Calculated properties

r2SCAN meta-GGA run on HoZn3 in Pnma, (101) surface, ending in Zn over Ho finished: surface relaxation Δz of the outer Zn atoms (relative to the slab center, outward positive) = -0.20 Å
r2SCAN meta-GGA run on BiTa3O9 in P21/m, (10-2) surface, ending in 2 O over 2 O and O finished: surface relaxation Δz of the outer O atoms (relative to the slab center, outward positive) = -0.94 Å
r2SCAN+rVV10 run on (0001)-oriented tantalum disulphide surface in R-3m, terminated by S over Ta, S and S finished: surface relaxation Δz of the outer S atoms (relative to the slab center, outward positive) = 0.01 Å
r2SCAN+rVV10 run on (100)-oriented rhenium oxide tetrafluoride surface in C2/c, terminated by 2 F over OF finished: surface relaxation Δz of the outer F atoms (relative to the slab center, outward positive) = 0.01 Å
r2SCAN+rVV10 run on (001)-oriented RbFeS₂ surface in Immm, terminated by Rb over S finished: surface relaxation Δz of the outer Rb atoms (relative to the slab center, outward positive) = -0.20 Å
r2SCAN meta-GGA run on (10-10)-oriented vanadium(II) selenide surface in P6₃/mmc, terminated by Se over 2 V finished: surface relaxation Δz of the outer Se atoms (relative to the slab center, outward positive) = 0.03 Å
r2SCAN meta-GGA run on (110)-oriented InAlP₂ surface in I-42d, terminated by P over InAl finished: surface relaxation Δz of the outer P atoms (relative to the slab center, outward positive) = 0.18 Å
r2SCAN meta-GGA run on (111)-oriented B1 chromium(III) nitride surface, terminated by half a plane of N over Cr finished: surface relaxation Δz of the outer N atoms (relative to the slab center, outward positive) = -0.23 Å
r2SCAN meta-GGA run on Ni12P5 in I4/m, (110) surface, ending in Ni over P finished: surface relaxation Δz of the outer Ni atoms (relative to the slab center, outward positive) = -0.16 Å
r2SCAN meta-GGA run on (001)-oriented GaRuO₄ surface in P2₁/c, terminated by 2 O over GaRu finished: surface relaxation Δz of the outer O atoms (relative to the slab center, outward positive) = -0.03 Å
r2SCAN+U+rVV10 run on Rb3V2Br9 in P63/mmc, (10-11) surface, ending in Br over Rb finished: surface relaxation Δz of the outer Br atoms (relative to the slab center, outward positive) = -0.03 Å
r2SCAN+rVV10 run on (001)-oriented BaSrTiSe₄ surface in P2₁/m, terminated by Ba over Se finished: surface relaxation Δz of the outer Ba atoms (relative to the slab center, outward positive) = -0.31 Å
r2SCAN meta-GGA run on (001)-oriented MgHfN₂ surface in I4₁/amd, terminated by N over MgHf finished: surface relaxation Δz of the outer N atoms (relative to the slab center, outward positive) = 0.02 Å
r2SCAN meta-GGA run on Ga2Ge2O7 in P21/c, (100) surface, ending in O over Ga finished: surface relaxation Δz of the outer O atoms (relative to the slab center, outward positive) = 0.14 Å
r2SCAN meta-GGA run on SmPd2Ge2 in I4/mmm, (101) surface, ending in half a plane of Sm over Pd finished: surface relaxation Δz of the outer Sm atoms (relative to the slab center, outward positive) = -0.42 Å
r2SCAN meta-GGA run on (10-10)-oriented LaMg₂ZnP₃ surface in P6₃/mmc, terminated by Mg₂P (out of Mg₂ZnP₃) over ZnP₂ (out of Mg₂ZnP₃) and 2 La finished: surface relaxation Δz of the outer Mg atoms (relative to the slab center, outward positive) = -0.47 Å, surface relaxation Δz of the outer P atoms (relative to the slab center, outward positive) = -0.02 Å